layered hexagonal (held flat) GaN with Mg on 25% of the cation sites and Si on 25% of the cation sites (stress-free, one quasi-random Ga24Mg12Si12N48 cell) was studied in LDA (remark: the same calculation in HSE06 missed its lab check), where its computed energy gap (counting any defect levels) equals 1.69 eV.

An O atom (bonded to 3 In; 3.95 Å from the defect) at interstitial H (charge -1; as a hydroxyl; nearest metals In at 2.6 Å, Ga at 2.7 Å, In at 2.7 Å, In at 2.7 Å and In at 2.8 Å) in In-Ga-Zn oxide (amorphous, 10:1:1 metal atomic ratio) was studied in r2SCAN (remark: not checked against measurements; a learned potential made the glass; it may ionize in a larger cell; metals trap two of the electrons, and in HSE06 such forms are almost never as stable as charge +1; without the cell's charged background, about 0.2 eV higher per unit of positive charge; with the core hole its sign may differ), where its initial-state O 1s binding energy relative to the average for oxygen in the defect-free film equals -0.27 eV and its initial-state ΔBE(O 1s) vs. the same atom without the defect equals 0.10 eV.

An In atom (bonded to 6 O; 3.90 Å from the defect) at interstitial H (charge -1; as H on metal; nearest metals In at 1.7 Å, In at 2.1 Å, In at 3.1 Å, Ga at 3.2 Å and Ga at 3.4 Å) in In-Ga-Zn oxide (amorphous, 4:1:1 metal atomic ratio) was studied in r2SCAN (remark: such values missed their lab check, which had only other elements; a learned potential made the glass; usually not the lowest form at this charge; the sign means little, as η is near 1), where its QCC C_Q for In-115 equals 189 MHz and its η (EFG) equals 0.99.

A Zn atom (bonded to 3 O; to 4 O without the defect; 1.62 Å from the defect) at an O vacancy (charge 0; the missing O was bonded to 1 Ga and 2 Zn; nearest metals Ga at 1.4 Å, Zn at 1.6 Å, Zn at 2.4 Å, Zn at 3.2 Å and In at 3.5 Å) in a-InGaZnO4 at a low density of 5.24 g/cm³ was studied in r2SCAN (remark: not checked against measurements; a learned potential made the glass; with the core hole its sign may differ), where its initial-state Zn 1s binding energy relative to the average for zinc in the defect-free film equals 0.35 eV and its initial-state ΔBE(Zn 1s) vs. the same atom without the defect equals 0.79 eV.

Within r2SCAN with HSE06 band edges, tantalum incorporated on the hafnium sublattice (Ta_Hf) in HfO2 (space group Pca21) (growth conditions chosen to minimise the dopant's formation energy, chemical potentials of -0.09 eV (Ta) and -2.76 eV (Hf) referenced to the elements) (remark: not checked against measurements) is found to have an energy of defect formation with the Fermi level at the gap centre of -0.76 eV.

SiBr2N(CH3)2(ads) → N(CH3)2(ads) + SiBr2(ads) on C54-phase TiSi2(111) with Si termination was studied in harmonic transition-state theory on r2SCAN+rVV10//rev-vdW-DF2 (remark: the same calculation in rev-vdW-DF2 missed its lab check on barriers), where its decadic logarithm of the forward rate coefficient in s⁻¹ at 200 °C equals 6.5, its decadic logarithm of the forward rate coefficient in s⁻¹ at 300 °C equals 7.7, its decadic logarithm of the forward rate coefficient in s⁻¹ at 400 °C equals 8.6 and its lg(k_rev/s⁻¹) at 300 °C, site-normalised, unit coverages equals 10.1.

Within transition-state theory on RPBE//r2SCAN+rVV10, the reaction H2O(g) → OH* + H* (dissociative adsorption) at the two atoms of the upper terrace's last dimer (bare Si and bare Si) on otherwise H-covered Si(001)-2×1 with rebonded SB steps (4.73 nm² cell) (remark: r2SCAN+rVV10 missed its lab check on barriers) is found to have a lg(r/s⁻¹) per free surface site, gas → TS, 1 Torr, 400 °C of 3.2, a lg(r/s⁻¹) per free surface site, gas → TS, 1 Torr, 600 °C of 3.0, a lg(r/s⁻¹) per free surface site, gas → TS, 1 Torr, 800 °C of 2.9, a lg(r/s⁻¹) per free surface site, gas → TS, 1 Torr, 1000 °C of 2.9 and a common logarithm of the rate constant in s⁻¹ for the adsorbed reactant to cross the barrier at 400 °C of 11.9.

Within ωB97M-V//ωB97X-D3(BJ), the gas-phase electron-impact dissociative ionization e + HfCl(NH2)3 → HfCl(NH2)2⁺ + NH2 + 2e (remark: not checked against measurements) is found to have a 0 K thermochemical threshold energy of 11.07 eV.

Within r2SCAN, Mg on Si's site next to Ti on Si's site in β-Si3N4 (space group P63/m) (charge -2, C1 symmetry, local vibrational mode: the 3rd highest of 4, mostly of atoms other than the defect's Mg) (remark: may lie within the host's longitudinal optical band) is found to have a kinetic energy distribution (KED) fraction for the more strongly contributing of 2 N atoms located 1.95 Å from the defect Mg of 0.29, a mode kinetic energy fraction on N at 1.95 Å from the defect Mg atom (lower value of 2 such neighbors) of 0.27 and a squared amplitude of the normalized mass-weighted eigenvector on a Si atom close to the defect of 0.05.

The reaction Ru(tmm)(CO)3 → Ru(tmm)(CO)2* + CO (Ru(tmm)(CO)3 = tricarbonyl(trimethylenemethane)ruthenium) at a full inhibitor layer of aniline (bound by aniline → C6H6N* + H*; 1.4 per nm²) on dehydrated amorphous SiO2 with 1.4 free OH groups per nm² and strained, exposed Si atoms (1.45 nm² supercell) was studied in ωB97M-V//r2SCAN+rVV10 (remark: not checked against measurements; an unconfirmed saddle; one patch of a glass that a learned potential made; the slab has a lower form), where its saddle-point energy relative to the isolated reactants equals 1.03 eV, its activation barrier from the adsorbed state equals 1.74 eV and its change in transition-state energy on inhibition, inhibited minus uninhibited, most favourable site on each surface equals 0.04 eV.

Within harmonic transition-state theory on RPBE//rev-vdW-DF2, the decomposition of surface-bound SiH(CH3)3 to surface-bound Si(CH3)3 and hydrogen adatom on Cu(111) (remark: the reactant is unbound in this method, so this means little) is found to have a decadic logarithm of the forward rate coefficient in s⁻¹ at 200 °C of 6.9, a decadic logarithm of the forward rate coefficient in s⁻¹ at 300 °C of 7.8 and a decadic logarithm of the forward rate coefficient in s⁻¹ at 400 °C of 8.4.

Within r2SCAN, Re on Al's site paired with one Al vacancy in Al6Re (space group Cmcm) (remark: not checked against measurements) is found to have a binding energy Eb (energy released on pairing) for Al vacancy and Re on Al's site of 0.05 eV.

A C atom (bonded to 3 H and Hf; one of 2 alike) of intact adsorbed HfCp2Me2 on bare Ru(0001) slab (adsorption density 0.99 nm⁻²) was studied in r2SCAN ΔSCF on r2SCAN+rVV10 geometries (remark: its lab check passed, but had no case like this; at best metastable, as a reacted form is lower; the hole is probably overscreened in this small cell; a charge-transfer final state, so the main line may lie higher), where its C 1s binding energy (referenced to the Fermi level, calibrated to one measured line) equals 283.61 eV.

Within transition-state theory on ωB97M-V//r2SCAN+rVV10, the reaction HfCp2Cl2 → Hf(C5H5)2Cl* + Cl* (HfCp2Cl2 = dichlorobis(cyclopentadienyl)hafnium) on amorphous TiO2 with 4.1 OH per nm² (1.46 nm² cell, gas at 10 Pa) (remark: r2SCAN+rVV10 missed its lab check on sticking probabilities; one patch of a glass that a learned potential made; the product can fall back, so it assumes a further step that takes 1 s) is found to have a log10(net TOF / s⁻¹) at 150 °C, without competing reactions of 0.1, a log10(net TOF / s⁻¹) at 250 °C, without competing reactions of -1.4, a log10(net TOF / s⁻¹) at 350 °C, without competing reactions of -3.6 and a log10(net TOF / s⁻¹) at 450 °C, without competing reactions of -5.1.

Within r2SCAN+rVV10, (Mg, Ti)-codoped w-AlN with Mg on 4.17% and Ti on 4.17% of cation sites (fully relaxed, one Al44Mg2Ti2N48 SQS, lowest unconstrained polarization switching pathway found for 48 f.u.) is found to have a transition-state cell volume normalized per cation site of 21.45 Å^3, a c/a ratio at the transition state of 1.608 and a computed energy gap (at the transition state) of 3.04 eV.

Within r2SCAN+rVV10, the reaction Si-O + NH3 → Si-NH2 + H-O of one molecule with one Si-O bond in amorphous MgSiO3 (at one 1.65 Å bond picked for a low transition state, with the attacked Si bonded to 4 O, and the leaving O to 1 Si and 2 Mg at angles of 93° and 113° to the bond, in the product) (remark: a learned potential made the glass; other bonds change too) is found to have an atoms-in-molecules (AIM) charge on the Si undergoing attack of 3.19 e, a q_Bader(leaving O) of -1.40 e, a Bader charge of the nitrogen from the molecule of -1.70 e and a net atomic charge of the transferred H from Bader analysis of 0.59 e.

A C atom (bonded to 2 H, C and S) of intact adsorbed EtSH on O(2×1)/Mo(110) with threefold-hollow adsorption at θ_O = 0.5 (adsorption density 0.89 nm⁻²) was studied in RPBE ΔSCF on r2SCAN+rVV10 geometries (remark: not checked against measurements; at best metastable, as a reacted form is lower), where its core-level C 1s binding-energy shift (relative to C bonded to 2 H, C and S in gaseous EtSH, after adding the adsorbate-free surface's work function) equals -1.14 eV.